Calculated properties

[HSE] monoclinic HfO2 [P21/c], interstitial C, net spin 0 μB at charge +4 and 1 μB at charge +3, in a metastable form at charge +4 (remark: one charge is never the lowest (negative U); such values missed their lab check): emission width at 0 K (electron capture at charge +4) = 0.51 eV
[r²SCAN] amorphous In-Ga-O with In:Ga = 2:1, O atom (bonded to 3 In and 1 Ga; 2.89 Å from the defect) at an O vacancy holding one H (charge +1; as H on metal; the missing O was bonded to 1 In and 2 Ga; nearest metals Ga at 2.1 Å, Ga at 2.5 Å, In at 3.1 Å, Ga at 3.2 Å and Ga at 3.6 Å) (remark: not checked against measurements; a learned potential made the glass; without the cell's charged background, about 0.2 eV higher per unit of positive charge; with the core hole its sign may differ): initial-state O 1s binding-energy shift (relative to its element's mean in the defect-free film) = 0.27 eV, initial-state O 1s binding-energy shift (relative to the same atom without the defect) = 0.01 eV